Formula & Space group & Method & Energy above hull [meV/atom] & Density [g/cm³] \\
\hline
MgV$_2$O$_{10}$P$_2$ & C2/m & r2SCAN+U & 28 & 3.30 \\